{"formula": "MnTiGeO₅", "sg": "P1̄", "xc": "r2SCAN+U", "D_calc [g/cm3]": 4.38, "E_hull (compound itself excluded from the hull) [meV/atom]": 29}
{"formula": "Ca₁₆Zr₆TiSn₉N₃₂", "sg": "C2/m", "case": "carriers: electrons", "xc": "HSE06 with spin-orbit coupling where it matters, over all directions", "average electron effective mass [m₀]": 0.46}